[BEEF-vdW] delafossite AgGaO₂ [R3̄m], under uniaxial strain of -1.5% in the [11̄00] direction: ΔE vs. the undeformed cell = 1.782 meV/atom, σ (uniaxial, tension positive) = -2.824 GPa
[SevenNet-l3i5+D3(BJ) (machine-learned potential)] F₆LiRu [P312], -1.2% equibiaxial strain in (0001): ΔE vs. the undeformed cell = 0.693 meV/atom, average in-plane stress (tensile positive) = -0.800 GPa
[r2SCAN] MoN₂ [P6̄m2], +2.25% (0001) biaxial strain, out-of-plane dimension fixed: ΔE vs. the undeformed cell = 20.65 meV/atom, average in-plane stress (tensile positive) = 15.00 GPa
[PBEsol] ZnAl4As4S [R3m], +0.8% biaxial strain in the (0001) plane: ΔE vs. the undeformed cell = 1.350 meV/atom, average in-plane stress (tensile positive) = 1.206 GPa
[PET-MAD-S 1.6 (machine-learned potential)] Co₉Ta₂Ti [P3̄m1], +3% equibiaxial strain in (0001): ΔE vs. the undeformed cell = 30.66 meV/atom, average in-plane stress (tensile positive) = 13.45 GPa
[r2SCAN] AlGaNP [P3m1], under uniaxial strain of -0.75% in the [112̄0] direction: ΔE vs. the undeformed cell = 0.386 meV/atom, σ (uniaxial, tension positive) = -1.228 GPa
[LDA] O₄ScTa [I4̄m2], under uniaxial strain of -0.75% in the [001] direction: ΔE vs. the undeformed cell = 0.410 meV/atom, σ (uniaxial, tension positive) = -1.005 GPa
[PET-OMAD-S (machine-learned potential)] anticotunnite Li₂O, -1.2% equibiaxial strain in (001): ΔE vs. the undeformed cell = 1.200 meV/atom, average in-plane stress (tensile positive) = -2.131 GPa
[MEAM (force field)] AlN [R3m], under uniaxial strain of +0.8% in the [0001] direction: ΔE vs. the undeformed cell = 0.535 meV/atom, σ (uniaxial, tension positive) = 2.056 GPa
[PET-MAD-S 1.6+D3(BJ) (machine-learned potential)] Cd₂CsP₂Rb [P4mm], +1.6% equibiaxial strain in (001): ΔE vs. the undeformed cell = 2.611 meV/atom, average in-plane stress (tensile positive) = 0.900 GPa
[r2SCAN] FeIn₂RuSc₂ [Amm2], uniaxial strain ∥ [100]: +3.6%, transverse dimensions constant: ΔE vs. the undeformed cell = 14.93 meV/atom, σ (uniaxial, tension positive) = 7.210 GPa
[PET-OMAD-S (machine-learned potential)] Sr2GeSe4 [Ama2], -0.75% biaxial strain in the (001) plane: ΔE vs. the undeformed cell = 0.452 meV/atom, average in-plane stress (tensile positive) = -0.347 GPa
[PET-MAD-S 1.6 (machine-learned potential)] As₄CdSi₂Zn [I4̄], +2% equibiaxial strain in (100): ΔE vs. the undeformed cell = 5.452 meV/atom, average in-plane stress (tensile positive) = 1.872 GPa
[r2SCAN] Cd3Zn3S2Te4 [Cm], +1% biaxial strain in the (001) plane: ΔE vs. the undeformed cell = 1.628 meV/atom, average in-plane stress (tensile positive) = 0.899 GPa
[non-SCC DFTB (tight binding)] α-cristobalite SiO2 [P41212], +1% biaxial strain in the (100) plane: ΔE vs. the undeformed cell = 0.401 meV/atom, average in-plane stress (tensile positive) = 0.473 GPa
[r2SCAN] Cl₂I₄Rb₂Zr [C2/m], +1.5% equibiaxial strain in (001): ΔE vs. the undeformed cell = 1.484 meV/atom, average in-plane stress (tensile positive) = 0.390 GPa
[PET-MAD-S 1.6 (machine-learned potential)] CuAl2-type NiTa₂ [I4/mcm], -3% equibiaxial strain in (001): ΔE vs. the undeformed cell = 35.38 meV/atom, average in-plane stress (tensile positive) = -12.46 GPa
[PBEsol] ordered Ga₀.₂Al₀.₈N [I4/m], under uniaxial strain of +0.5% in the [001] direction: ΔE vs. the undeformed cell = 0.201 meV/atom, σ (uniaxial, tension positive) = 1.600 GPa
[r2SCAN+D3(BJ)] BiS₄Sb₃Te₂ [Cm], under uniaxial strain of +2% in the [010] direction: ΔE vs. the undeformed cell = 2.486 meV/atom, σ (uniaxial, tension positive) = 1.420 GPa
[LDA] 3R-AgInO₂, under uniaxial strain of +2.4% in the [11̄00] direction: ΔE vs. the undeformed cell = 3.305 meV/atom, σ (uniaxial, tension positive) = 3.074 GPa
[r2SCAN] CN [Pnnm], uniaxial strain ∥ [010]: +1%, transverse dimensions constant: ΔE vs. the undeformed cell = 1.034 meV/atom, σ (uniaxial, tension positive) = 5.324 GPa
[vdW-DF] Mg₂NbPd₃ [P4/mmm], +2% (100) biaxial strain, out-of-plane dimension fixed (remark: doubtful): ΔE vs. the undeformed cell = 10.07 meV/atom
[PET-OMat-S (machine-learned potential)] KHBr2 [R-3m], -1.2% uniaxial strain along [1-100]: ΔE vs. the undeformed cell = 0.103 meV/atom, σ (uniaxial, tension positive) = -0.073 GPa
[PBEsol] Au₂CsK₂RbSb₂ [Pm], -1% equibiaxial strain in (001): ΔE vs. the undeformed cell = 0.305 meV/atom, average in-plane stress (tensile positive) = -0.137 GPa